Computed values

Within r2SCAN+rVV10, the Bi₂AuLa (100) surface (P4/nmm, tetragonal) (Bi2AuLa termination above Bi2AuLa) is found to have a tensile surface stress averaged over directions of 0.0 N/m.